Simulation summary

When an added O atom (bonded to 1 Hf at 1.98 Å and 2 Mo at 2.00 to 2.06 Å; 1.5 Å outside the electrode's outer plane) at interstitial O (1.5 Å outside the electrode's outer plane) in a stack of (010)-oriented monoclinic HfO2 between (110)-oriented molybdenum electrodes with an additional 5.6 oxygen atoms per square nanometre is calculated with LAK ΔSCF on r2SCAN geometries (remark: atoms' shifts narrowly missed their lab check; one small model of the interface; the shift's zero is unsure by a few tenths of an eV), the O 1s XPS chemical shift relative to the average binding energy 3–5.5 Å from the metal electrode in defect-free monoclinic HfO2(010) is -1.00 eV. We ran PBEsol (partly with r2SCAN force constants) + T-matrix on Zn_i in cubic boron arsenide (in the q = +2 charge state) (remark: not checked against measurements) and found that its lowest frequency of resonant phonon scattering, identified from phase shifts, sharp or broad is 3.8 THz. When a nearest-neighbor H_i–La_Hf pair in hafnon (hafnium silicate) (charge -1, spin 1/2, about C1 symmetry, nucleus: Si with 4 O at 1.62 to 1.64 Å, 1.87 Å from the atom with the most spin) is calculated with hybrid DFT (HSE06) (remark: this charge is never the stable one; the isotropic part lacks core polarization), the smallest-magnitude principal value of the ²⁹Si hyperfine tensor is 26.6 MHz, the ²⁹Si hyperfine parameter A2 (principal values ordered by magnitude) is 30.9 MHz and the largest-magnitude principal value of the ²⁹Si hyperfine tensor is 31.2 MHz. When Si segregated to the Ir(111)/Ru(0001) coherent interface (one impurity atom per 0.77 nm², near-coincidence match of 1:1 surface cells, in-plane rotation 0°, misfit accommodated by straining the ruthenium 0.5% and 0.5%) is calculated with DFT (r2SCAN) (remark: this method missed its lab check; an idealized interface, with no sites tried inside the Ru; the conductor would break within itself first), the solute-induced change in the work of separation per solute atom in the Rice-Wang model, solute on the Ru side after fracture (negative = embrittling) is -0.67 eV and the areal change in interface separation energy caused by the solute, solute left on the Ru surface is -0.14 J/m². We ran HSE06 ΔSCF on r2SCAN+rVV10 geometries on a C atom (in C2H6N; bonded to 3 H and N; one of 2 alike) of the adsorbed product of the step Hf(NMe2)4 → Hf(NMe2)3* + NMe2* on clean monoclinic HfO2(-111) slab (adsorbed at an areal density of 0.76/nm²) (remark: not checked against measurements; the product may have lower forms) and found that its carbon 1s core-electron binding-energy shift relative to C bonded to 3 H and N in gaseous Hf(NMe2)4, averaged over 8 such atoms is -1.07 eV. We ran DFT-PBEsol on K_C in 4H-silicon carbide (4H structure, defect on C_h with net charge +1 and 2 unpaired electrons) (remark: from a small supercell, whose images affect the defect strongly; sensitive to a small gap between the defect's levels; one k-point may split these falsely by several percent) and found that its on-site IFC of K (softest axis) is 5.2 eV/Å², its K self-force constant in the principal direction of intermediate stiffness is 5.4 eV/Å² and its on-site spring constant k_max of potassium in the direction of greatest stiffness is 5.9 eV/Å². We ran r2SCAN+rVV10 on XeF2 on CH3-terminated Si(111), all top-layer Si dangling bonds capped by CH3 (associative (non-dissociative) adsorption at 0.87 nm⁻²) (remark: the gap nearly closes, so it's sensitive to the cell and method; at best metastable, as a reacted form is lower in r2SCAN+rVV10) and found that its shortest non-bonded adsorbate Xe to surface H distance is 3.17 Å and its largest change in d(Xe–F) from the free to the adsorbed molecule is 0.008 Å. We ran r2SCAN+rVV10 on the reaction Si-O + NH3 → Si-NH2 + H-O of one molecule with one Si-O bond in Zn2SiO4 (amorphous) (one site chosen for a low-lying TS, bond length 1.63 Å, attacked Si neighbors: 4 O, leaving O neighbors: 1 Si + 2 Zn, angles to the bond: 112°, 141°) (remark: barely checked against measurements; a learned potential made the glass; other bonds change too; probably about 0.2 eV too low, to judge by coupled cluster on molecules; the search is unsure in glasses with a metal; includes the molecule's move from another atom, where it may react more easily; the attacked bond doesn't fully break) and found that its Ea (from the molecule's lowest state next to the bond) is 1.46 eV.